DD-r2SCAN predicts that the Ir_i defect in baddeleyite-type HfO2 (total magnetic moment 0 μB for q = +3 and 1 μB for q = +2) (remark: a lower electronic state was found; the host also self-traps holes; such values missed their lab check) has a vertical transition energy for radiative hole capture, initial charge state +2 of 0.25 eV and a vertical absorption energy for exciting a valence band electron to the defect at charge +3 of 4.89 eV.